Calculated properties

hybrid DFT (HSE06) run on barium zirconate (space group I4/mcm), Cr(Zr), site fraction 1/8 finished: theoretical energy separation between the highest filled and lowest empty states = 2.456 eV, net spin magnetization integrated over the cell = 2 Bohr magnetons, largest atomic spin magnetic moment = 2.029 Bohr magnetons